cubic GaPtIrLi in No. 216
functional: PBEsol
atomic volume: 12.9 Å3/atom

tetragonal Pd2BaAs4 in No. 139
functional: PBEsol
ω_log: 6.3 meV
clean-limit London penetration depth: 82 nm
clean-limit coherence length: 287 nm
relative spread of the superconducting gap Δk across the Fermi surface: 70 %
product λ⟨ω²⟩ of EPC constant and mean square phonon frequency: 93 meV²

tetragonal BiKF6 in No. 132
functional: r2SCAN, of the electrons alone, at long wavelengths
refractive index: 1.434
birefringence magnitude: 0.006

BiGaO3 in R3c
functional: HSE06, on the structure from r2SCAN, of the electrons alone, at long wavelengths
optical birefringence from the HSE06 hybrid functional: 0.054
HSE06 refractive index: 2.290

LiAl(CN2)2 in Pbcn
functional: r2SCAN, of the electrons alone
birefringence magnitude: 0.531
refractive index: 1.868

Ca2ZnAlGe2 in P-6m2
functional: PET-OMAD, harmonic (on a structure that the potential relaxed and DFT didn't)
lowest Γ-point optical phonon frequency from a machine-learned potential (negative if imaginary): -40 cm-1
ω_max(Γ) (MLIP, no LO-TO splitting): 376 cm-1
lowest vibrational wavenumber among modes that double the unit cell (machine-learned force field, negative when imaginary): -52 cm-1
imaginary soft-mode frequency from an ML potential (most negative value, 0 if none): -52 cm-1
highest phonon frequency from a machine-learned interatomic potential: 376 cm-1

Zr2Rh in I4/mcm
functional: r2SCAN+rVV10
atomic volume: 19.7 Å3/atom

orthorhombic Li2Si3B2O10 in No. 43
functional: HSE06
calculated min. direct gap: 8.01 eV

ScPb in I41/amd
functional: r2SCAN
atomic volume: 24.2 Å3/atom

tetragonal TaInTl2Te4 in No. 121
functional: HSE06
calculated energy band gap: 1.60 eV

trigonal SnBiTe in No. 164
functional: r2SCAN+rVV10
calculated energy band gap: 0.00 eV

orthorhombic CaTlI3 in No. 63
functional: HSE06
calculated min. direct gap: 4.25 eV

rhombohedral NiCa in No. 166
functional: r2SCAN
calculated energy band gap: 0.00 eV

K2LiCoF6 in P-3m1
functional: r2SCAN+U
magnetization M: 0.00 Bohr magnetons per atom

L12 Al3Hf
functional: r2SCAN
calculated energy band gap: 0.00 eV
measured: Al3Hf (I4/mmm): band gap = 0 eV (metallic, no gap)

BiBeF5 in P1
functional: r2SCAN, of the electrons alone, at long wavelengths
birefringence magnitude: 0.080
refractive index: 1.623